First-principles data

RPBE//r²SCAN+rVV10 gives the etch step (*O)2SiF(OH) + HF(g) + H2O(g) → (*O)SiF2(OH) + *OH + H2O(g) (HF breaking the Si-O back bond, with H2O as the proton's relay) on amorphous SiO2 with 4.1 OH per nm² (at a site where one Si atom starts bonded to F at 1.59, O at 1.59, O at 1.61, O at 1.63 Å, 1.45 nm² cell) (remark: not checked against measurements; one patch of a glass that a learned potential made; one site of one small amorphous model; the reference surface relaxed to a lower form; the surface is metastable, as it has a lower form) a co-adsorption energy of both molecules before reaction (negative if bound) of -0.41 eV, a reaction energy (from the separated reactants to the separated products) of 0.02 eV, a reaction energy (from the separated reactants to the separated products, at the best site found) of -0.55 eV and a reaction energy (from the separated reactants to the adsorbed products, before desorption) of -0.26 eV.